Calculated properties

TiN in I4/mmm, nitrogen-site sulfur, -0.75% biaxial strain in the (001) plane, 1/16 doping | PBEsol | D(E) averaged from about 0.4 eV below to about 0.4 eV above EF 0.395 states/eV per atom
ScCdAlO4 in R3m, neutral cadmium-site vacancy, supercell size: 28 atoms | r2SCAN | calculated largest energy gap near the Fermi level 2.698 eV | calculated energy gap between occupied and unoccupied states 0.101 eV
TiSn3O8 in P3m1 | PBEsol | density ρ 2.666 g cm⁻³ | average distance from each atom to its closest neighbor 1.862 angstrom | lattice parameter a 6.167 angstrom | length of lattice vector c 10.06 angstrom | average distance between Sn and its 4 nearest neighbours 1.917 angstrom
In3Al2GaAs3Sb3 in P31m | PBEsol | density ρ 5.136 g cm⁻³ | average distance from each atom to its closest neighbor 2.610 angstrom | lattice parameter a 7.437 angstrom | length of lattice vector c 7.142 angstrom | average distance between Ga and its 4 nearest neighbours 2.593 angstrom | average distance between Al and its 4 nearest neighbours 2.594 angstrom